A sheet of FeMoO4Cl (space group P4/nmm, tetragonal) (2 layers thick) was studied in rev-vdW-DF2 (remark: not the ground state), where its E<sub>vac</sub> − E<sub>VBM</sub> equals 7.67 eV.
A sheet of Ga4Se3S (space group Cm) (1 layer) was studied in r2SCAN meta-GGA (remark: doubtful), where its E<sub>vac</sub> − E<sub>VBM</sub> equals 6.21 eV.
The (100) surface of tetragonal LiCdPSe<sub>4</sub> (space group I-4, no. 82) (15.4-Å-thick slab) was studied in HISS+SOC, where its E<sub>vac</sub> − E<sub>VBM</sub> equals 6.81 eV.
Within r2SCAN meta-GGA, the (010) surface of monoclinic Mg<sub>2</sub>Cd<sub>2</sub>ZnS<sub>5</sub> (space group Cm, no. 8) (6.0-Å-thick slab) is found to have an E<sub>vac</sub> − E<sub>VBM</sub> of 6.30 eV.